Calculated properties

bond scission of adsorbed Al(CH2CHCH2)I2 that gives AlI2* and CH2CHCH2* on the Al-terminated (100) surface of NiAl by harmonic transition-state theory on RPBE//rev-vdW-DF2 => log10(k_1/s⁻¹), forward step, T = 200 °C 9.1, log10(k_1/s⁻¹), forward step, T = 300 °C 9.7, log10(k_1/s⁻¹), forward step, T = 400 °C 10.1, log10 of the reactive sticking coefficient at 300 °C 0.0
reaction Ru(Me-amd)2(CO)2* → Ru(Me-amd)2(CO)* + CO* on Ru(0001) precovered with 12.6 Si per nm², 1.59 nm² cell, Me-amd: N,N'-dimethylacetamidinate by rev-vdW-DF2 (remark: this method missed its lab check on clean surfaces' barriers; the layer has a lower arrangement that the search missed; the surface itself rearranges; the layer rearranges into a lower form than its reference; the search may have missed a lower arrangement of the layer; the clean surface was searched harder than the layer; DFT didn't follow the whole path; it binds differently on the clean surface) => ΔE_TS relative to the clean surface (gas-phase reference for both) 4.04 eV
La2Si2O7 glass, one H2 molecule, most stable site in a single supercell, center 2.7 Å from the nearest unperturbed host atom, shortest guest–host distance d(H–O) = 2.48 Å by rev-vdW-DF2 on r²SCAN+rVV10 geometries (remark: not checked against measurements; a learned potential made the glass) => energy of solution from the gas phase (negative if energetically favourable) -0.08 eV
N diffusion in θ-CuAl2 toward the Al-terminated (001) surface, 4 N adatoms per cell (5.5 per nm²), the least tightly bound one going from its lowest-energy absorbed state 2.15–5 Å deep to the lowest-energy one up to 2.15 Å deep, the rest staying on the surface by RPBE on rescaled rev-vdW-DF2 geometries (remark: not checked against measurements) => overall barrier height excluding zero-point energy 1.00 eV
InP (F-43m), ordered alloy with N on 1 of 8 P sites, F-43m In8P7N cell, zero net charge, [111] tensile loading, transverse and shear stresses relaxed by DFT (r2SCAN) => volume strain ε_V in tension at ε = 1% 0.5 %, volume strain ε_V in tension at ε = 2.5% 1.4 %, volume strain ε_V in tension at ε = 5% 2.9 %, volume strain ε_V in tension at ε = 7.5% 4.4 %, volume strain ε_V in tension at ε = 8.8% 5.3 %, volume strain ε_V in tension at ε = 10% 6.3 %
non-crystalline Ga-Zn oxide of metal composition Ga:Zn = 1:2, O atom (neighbours Ga at 1.89 Å (which has 4 O), Ga at 1.92 Å (4 O), Zn at 2.04 Å (4 O), Zn at 2.06 Å (4 O)), pristine, quenched model 3, 1 eV broadening, energies calibrated against the measured ZnO peak by r²SCAN with half a core hole (remark: not checked against measurements; a learned potential made the glass) => absorption cross-section at the only O K-edge peak 1.68 Mb
polar Pca2₁ ZrO2 containing Y on 12.5% of cation sites together with compensating O-site vacancies on 3.12% of O sites, film orientation (001), +2% biaxial strain, single quasi-random Zr28Y4O62 supercell, lowest unconstrained path located for switching 32 formula units by DFT (r2SCAN) (remark: not checked against measurements; a more distorted form of the stress-free polar phase is lower) => ferroelectric switching barrier 14.5 meV per formula unit
LiRh3 (Imm2) by PBEsol + Boltzmann transport (remark: the same calculation in r2SCAN missed its lab check) => ρ_ph along the a axis at 673 K 18.0 μΩ·cm, b-axis phonon-limited resistivity at 673 K 44.8 μΩ·cm, electrical resistivity due to phonon scattering at 673 K, current along c 28.5 μΩ·cm, directionally averaged electron-phonon resistivity at 673 K 26.6 μΩ·cm
HCOOH* dissociation to COOH* + H* on N(CH3)2/Mo(110) with 2.7 N(CH3)2 species/nm², 1.12 nm² surface supercell by optB88-vdW//rev-vdW-DF2 (remark: the same calculation in rev-vdW-DF2 missed its lab check on clean surfaces' barriers) => activation energy from the adsorbed reactant 0.40 eV, reverse activation energy relative to the separately adsorbed products 1.02 eV, ΔE_TS relative to the clean surface (gas-phase reference for both) 0.01 eV
Hf(NH)Br3 adsorbate on the Hf/N-terminated HfN(100) facet by rev-vdW-DF2 (remark: this method missed its lab check) => formation energy referenced to solid Hf and gas-phase HBr, NH3 and H2 -9.15 eV
hexagonal ZrB2 (P6/mmm), cleavage on the (11-20) plane, isostructural with AlB2 by DFT (r2SCAN) (remark: this method missed its lab check; leaves out plastic flow and lattice trapping) => minimum Griffith mode-I fracture toughness over crack-front directions 1.92 MPa m^0.5, maximum Griffith mode-I fracture toughness over crack-front directions 1.95 MPa m^0.5
gas-phase reaction SnClI3 + HI → SnI4 + HCl by ωB97X-D3(BJ) => r(Sn–Cl) of the reacting bond in the first reactant 2.30 Å, first-reactant Mayer bond order for the Sn–Cl bond that undergoes reaction 1.02, Hirshfeld charge of Sn in the first reactant 0.35 e, r(H-I) for the reacting bond of reactant 2 1.61 Å, Mayer bond order (MBO) of the reactive H–I bond in the second reactant 0.99
GeSe glass, one He atom by transition-state theory on r²SCAN+rVV10 (remark: not checked against measurements; a learned potential made the glass; uncertain by an order of magnitude or more; a real film may be far more permeable) => decadic logarithm of the gas permeability coefficient in mol/(m s Pa), low-concentration limit, 25 °C, median of 5 model cells -24.7, decadic logarithm of the gas permeability coefficient in mol/(m s Pa), low-concentration limit, 200 °C, median of 5 model cells -20.5, decadic logarithm of the gas permeability coefficient in mol/(m s Pa), low-concentration limit, 400 °C, median of 5 model cells -18.4
NbCl5 on H-terminated Si(111), all top-layer Si dangling bonds capped by H, adsorbed without dissociation, 0.87/nm² by RPBE-D3//r²SCAN+rVV10 (remark: not checked against measurements) => E_ads (negative for stable adsorption) -0.39 eV
monoclinic ZrO2, Ru at the Zr position, defect charge -3, electron spin 1/2, point symmetry ~C1 by DD-PBE0 on HSE06 geometries (remark: this charge is never the stable one) => sum of O atomic spin populations 0.12 electrons, sum of Ru atomic spin populations 0.92 electrons, sum of Zr atomic spin populations -0.04 electrons
amorphous Ti72Si18C10, melt-quenched by r²SCAN on PBEsol geometries (remark: a learned potential made the glass) => electronic density of states at the Fermi energy 0.87 states/(eV atom)